Simulation summary

| Crystal | Symmetry | Method | Bulk modulus B [GPa] |
|---|---|---|---|
| Ca₂RuO₃(OH)₃ | R3, #146 | r2SCAN+rVV10 | 64 |
| delafossite AgAlO₂ | R-3m, #166 | r²SCAN | 175 |
| MnFe₂B₄ | Immm, #71 | r²SCAN | 233 |
| BaSrYTaO₆ | P4₂/n, #86 | r²SCAN | 149 |